First-principles data

Formula, Functional, Remark, Result
Cmcm InBr(110) on P42/nmc ZrO2(100), r²SCAN+rVV10, -, work of separation per unit area 0.87 J m⁻²; smallest cross-interface atomic separation 2.27 angstrom; interfacial dipole shift 0.66 eV
junction between β-AlGaO3 and β-In0.5Al1.5O3 (substrate: β-In0.5Al1.5O3(010)), a dielectric-dependent hybrid with spin–orbit coupling, -, conduction band offset ΔE_c (positive if lower in β-AlGaO3) -0.284 eV; calculated band gap of β-AlGaO3 6.144 eV; calculated band gap of β-In0.5Al1.5O3 6.116 eV
"cubic CuBr (100) deposited on tetragonal InGaAs2 (001) [zincblende (100)], coincidence cell 3", r²SCAN+rVV10 with dielectric-dependent hybrid r²SCAN band edges, not checked against measurements, valence band offset ΔE_v (positive if lower in InGaAs2) -0.34 eV; conduction band offset ΔE_c (positive if lower in InGaAs2) 1.75 eV
monoclinic MgV2O6 (001) grown on fergusonite NdNbO4 (110), r²SCAN+rVV10, -, work of separation per unit area 1.26 J m⁻²; smallest cross-interface atomic separation 1.80 angstrom; interfacial dipole shift 1.89 eV
"crystalline Mo electrode on a-HfSiO4, interfacial oxygen 4.5 nm⁻²", DFT-r2SCAN, a learned potential made the glass, vacuum work function of the separated metal slab 5.034 eV; unrelaxed work of separation 1.190 J m⁻²
fcc Al (100) grown on stannite Cu2CdSnTe4 (001), r²SCAN+rVV10, this method failed a lab check: work of separation, work of separation per unit area 0.90 J m⁻²
Pm-3m PrB6(111) on Cmcm Hf3AlN(001), r²SCAN+rVV10, -, work of separation per unit area 2.32 J m⁻²; smallest cross-interface atomic separation 1.63 angstrom; Φ(PrB6) − Φ(Hf3AlN) 0.45 eV
ZnO (10-10) covered by CaSi, r²SCAN with HSE06 band edges, this method failed its lab check, φ_Bn -0.21 eV; φ_Bp 2.71 eV
diamond (110) covered by VSi2, DFT-r2SCAN, -, interfacial energy σ 3.90 J m⁻²
B2 TiRe (110) grown on cubic Co2MnSi (110), r²SCAN+rVV10, -, work of separation per unit area 5.11 J m⁻²; smallest cross-interface atomic separation 2.40 angstrom; Φ(TiRe) − Φ(Co2MnSi) 0.00 eV
In2AsP (001) covered by YPd3, r²SCAN with HSE06 band edges, this method failed its lab check, φ_Bn 0.00 eV; φ_Bp 0.76 eV
orthorhombic TiGe2 (010) grown on trigonal Ag2BaS2 (0001), r²SCAN+rVV10, -, smallest cross-interface atomic separation 2.50 angstrom; interfacial dipole shift 0.45 eV
"C49-TiSi2 on Si(001), with segregated Zn", r²SCAN with HSE06 band edges, this method failed its lab check, φ_Bn 0.43 eV; φ_Bp 0.69 eV
a-Sc0.6Zr0.4O1.24N0.31–GaN interface, r²SCAN with hybrid band edges, a learned potential made the glass; this method failed a lab check: barrier for electrons, conduction band offset ΔE_c (positive if lower in GaN) 1.164 eV
"Si (001) covered by Ca5Si3, with Te segregation", DFT-r2SCAN, -, interfacial energy σ -0.16 J m⁻²
Ta(110) on Sr-ended SrZrO3(010) (orthorhombic perovskite structure), r²SCAN+rVV10, this method failed a lab check: a work of adhesion's change between two substrates, interface separation energy 1.41 J m⁻²; W_adh (upper limit 2 × metal surface energy) 1.41 J m⁻²; θ_c 120 °